Calculated properties

With rev-vdW-DF2//r2SCAN+rVV10, we obtain for the etch step (*Si)2(*SiH)SiH + H(g) → (*Si)(*SiH)SiH2 + *Si• (H• breaking the Si-Si back bond; biaxially strained by +2%) on Si(100)-(2×1), with one H on each dimer atom (1.23 nm² cell) (remark: not checked against measurements) an E_rxn (product minus isolated reactants) of -1.10 eV.
With rev-vdW-DF2, we obtain for C2H5* + O* -> C2H4* + OH* on Rh (100) (remark: not checked against measurements) an energy of reaction with all species adsorbed separately of -0.46 eV.